Computed values

## O6Sr2TaTm (space group P21/c, No. 14)
DFT (r2SCAN) results
electron DOS mass mde: 0.90 m₀
conduction-band effective DOS at room temperature: 2.1e+19 cm⁻³
energy offset of the second conduction band from the first: 0.03 eV
mh*: 5.5 m₀
hole DOS effective mass: 14 m₀
VB effective density of states at room temperature: 1.4e+21 cm⁻³

## C10H12Cl2O4 (space group P21/c, No. 14)
r²SCAN+rVV10 results
electron DOS mass mde: 4.6 m₀
conduction-band effective DOS at room temperature: 2.5e+20 cm⁻³
energy offset of the second conduction band from the first: 0.28 eV
mh*: 14 m₀
hole DOS effective mass: 11 m₀
VB effective density of states at room temperature: 8.7e+20 cm⁻³